Simulation summary

r2SCAN meta-GGA run on ScNb2Ru3 in P4/mmm finished: magnitude of the Nb quadrupole coupling constant = 6.17 MHz, maximum niobium nuclear quadrupole resonance (NQR) frequency = 1.03 MHz
r²SCAN+rVV10 run on K2TaBr6 in P21/c finished: magnitude of the Ta quadrupole coupling constant = 1732 MHz, maximum tantalum nuclear quadrupole resonance (NQR) frequency = 345 MHz